tetragonal BaH₅O₃Cl [No. 129]
functional: SCAN0
computed widest gap near the Fermi level: 7.758 eV
computed gap between filled and empty levels: 7.758 eV

stannite CZGS [No. 121]
functional: HSE12s
computed widest gap near the Fermi level: 1.899 eV
computed gap between filled and empty levels: 1.899 eV
measured: band gap 2.25 eV (stannite, 300 K, direct)

rhombohedral LiScPb₂O₆ [No. 146], neutral interstitial O, 40-atom supercell
functional: B3PW91
computed widest gap near the Fermi level: 2.128 eV
computed gap between filled and empty levels: 2.128 eV

triclinic SrMg₂Bi₂ [No. 2]
functional: DD-r2SCANH
computed widest gap near the Fermi level: 0.742 eV
computed gap between filled and empty levels: 0.742 eV

IrPTe [P21/c], Sb substituting for P, 1 in 8
functional: DD-PBE0
computed widest gap near the Fermi level: 0.708 eV
computed gap between filled and empty levels: 0.708 eV

stannite copper zinc tin selenide, substitutional As impurity at the Sn site, 1-in-5 replacement
functional: DFT-HSE06
computed widest gap near the Fermi level: 0.616 eV
computed gap between filled and empty levels: 0.000 eV
measured: undoped Cu2ZnSnSe4 (tetragonal, I-4): band gap 1.0 eV

monoclinic LaMnF₅ [No. 15], neutral F vacancy (next to 1 La and 1 Mn), 28-atom supercell
functional: DFT-HSE06
remark: not the ground state
computed widest gap near the Fermi level: 2.959 eV
computed gap between filled and empty levels: 1.318 eV
largest spin moment on one atom: 4.436 μB

Na2YAgI6 [R3]
functional: DFT-HSE06
computed widest gap near the Fermi level: 4.124 eV
computed gap between filled and empty levels: 4.124 eV

monoclinic Rb₂PdHg₂Cl₈ [No. 12]
functional: DFT-HSE06
computed widest gap near the Fermi level: 3.514 eV
computed gap between filled and empty levels: 3.514 eV

triclinic BaVSnF₆ [No. 1], neutral F vacancy (site 6 of 6), 27-atom supercell
functional: DFT-HSE06
computed widest gap near the Fermi level: 1.169 eV
computed gap between filled and empty levels: 0.380 eV
net spin moment of the cell: 8 μB
largest spin moment on one atom: 2.182 μB

monoclinic Sc₂Ag₆As₄O₁₅N [No. 8]
functional: GW (G0W0@r2SCAN)
computed widest gap near the Fermi level: 2.015 eV
computed gap between filled and empty levels: 2.015 eV

trigonal Cd₂Zn₂SSe₃ [No. 156], substitutional Br impurity at the Se site (next to 4 Zn), 1-in-12 replacement
functional: DFT-HSE06
computed widest gap near the Fermi level: 1.642 eV
computed gap between filled and empty levels: 0.000 eV